DFT results

β-SiC, Ru_Si center, 3C polytype, charge +1, spin 1/2, about D2d symmetry, nucleus: Ru with 4 C at 1.96 Å, part of the defect and with the most spin / HSE06 (remark: transition-metal guests' couplings missed their lab check; the orbital term is left out, and may be large) / isotropic ¹⁰¹Ru hyperfine coupling a: 46.1 MHz / axial ¹⁰¹Ru hyperfine coupling b (A∥ = a + 2b): -29.6 MHz